Ni$_{5}$O$_{4}$(SO$_{4}$)$_{2}$ (C2/m, no. 12) by r2SCAN+U -> mass per unit volume 4.48 g/cm3, energy above the convex hull of competing phases 182 meV atom⁻¹
Zn$_{2}$FeO$_{3}$ (Cmc2$_{1}$, no. 36) by r2SCAN+U -> mass per unit volume 5.40 g/cm3, energy above the convex hull of competing phases 34 meV atom⁻¹
LiEuN (P4$_{2}$/mmc, no. 131) by r²SCAN -> magnetization M 2.33 Bohr magnetons per atom
Cu2(PO4)F (Fddd) by r2SCANh -> computed smallest direct band-gap energy E$_{g}$,dir 2.72 eV, mass per unit volume 4.50 g/cm3